Computed values

According to PET-MAD-S 1.6 (machine-learned potential), LaB6(110) surface [Pm-3m] (14.7 Å film) has a surface energy of 2.72 J/m2.

According to CHGNet 0.3.0 (machine-learned potential), the (11-20) surface of SbAs [R3m] (6.1 Å film) has a surface energy of 0.15 J/m2.

At the r2SCAN level, ilmenite CdTiO3(10-11) surface (4.3 Å film) shows a surface energy of 1.13 J/m2.

At the PET-OMAD-S (machine-learned potential) level, CsCl-type LaHg(110) surface (11.1 Å film) shows a surface energy of 0.64 J/m2.

According to EAM (force field), the (100) surface of MgAg3 [I4/mmm] (10.2 Å film) has a surface energy of 0.80 J/m2.

At the WC level, Ge3SSeTe(11-20) surface [P3m1] (7.9 Å film) (remark: doubtful: it includes the strain energy of another functional's geometry) shows a surface energy of 0.38 J/m2.

At the PBE level, the (100) surface of Ni6SiSe2 [I4mm] (7.1 Å film) (remark: doubtful: it includes the strain energy of another functional's geometry) shows a surface energy of 1.27 J/m2.

According to SevenNet-0 (machine-learned potential), tetragonal Cu2HgI4(101) surface (5.6 Å film) has a surface energy of 0.07 J/m2.

At the PBEsol level, ZrN(10-10) surface [P63/mmc] (8.2 Å film) shows a surface energy of 2.37 J/m2.

According to PBE, chalcopyrite CuBS2(110) surface (7.1 Å film) has a surface energy of 0.22 J/m2.

At the PBE level, the (010) surface of KLaAl8 [C2/m] (8.9 Å film) shows a surface energy of 0.80 J/m2.

According to PBE, CoNi2Cu3(110) surface [Pmmm] (8.2 Å film) has a surface energy of 1.67 J/m2.

At the PBE level, InAlNSb(11-20) surface [R3m] (7.9 Å film) shows a surface energy of 0.26 J/m2.

At the RPBE+D3 level, WZ GaAs(10-10) surface (13.7 Å film) (remark: doubtful: it includes the strain energy of another functional's geometry) shows a surface energy of 0.71 J/m2. In experiments on GaAs (zinc-blende, F-43m), the surface energy is 0.86 J/m² ((110) face).

At the PBE level, Co2CdSi(110) surface [P4/mmm] (3.9 Å film) shows a surface energy of 1.65 J/m2.

At the PBE level, NaCl(110) surface (21.8 Å film) (remark: doubtful: it includes the strain energy of another functional's geometry) shows a surface energy of 0.32 J/m2. As measured, NaCl (Fm-3m) has a surface energy of 0.3 J/m² (experimental).